Calculated properties

[Ni(C2H7NO)(H2O)4]2+ cation in aqueous media, octahedral, triplet, ligand bound by 1 alcohol OH and 1 amine N, protonated at coordinated alcohol O; ligand, in any protonation state: ethanolamine; B3LYP-D4/C-PCM with no outer waters; bond length from Ni to the ligand's amine N: 2.071 Å; bond length from Ni to the ligand's alcohol OH: 2.103 Å; shortest bond length from Ni to water: 2.092 Å; longest bond length from Ni to water: 2.108 Å
[Ni(NH2OH)2(H2O)4]2+ cation in aqueous media, octahedral, triplet, ligand bound by 2 amine N, protonated at O on N ×2; ligand, in any protonation state: hydroxylamine; B3LYP-D4/C-PCM with no outer waters; bond length from Ni to the ligand's amine N: 2.093 Å; shortest bond length from Ni to water: 2.106 Å; longest bond length from Ni to water: 2.112 Å
[Ni(C6H15NO3)(H2O)2]2+ cation in aqueous media, octahedral, triplet, ligand bound by 3 alcohol OH and 1 amine N, protonated at coordinated alcohol O ×3; ligand, in any protonation state: triethanolamine; B3LYP-D4/C-PCM with no outer waters; bond length from Ni to the ligand's amine N: 2.089 Å; shortest bond length from Ni to the ligand's alcohol OH: 2.091 Å; longest bond length from Ni to the ligand's alcohol OH: 2.103 Å; shortest bond length from Ni to water: 2.074 Å; longest bond length from Ni to water: 2.102 Å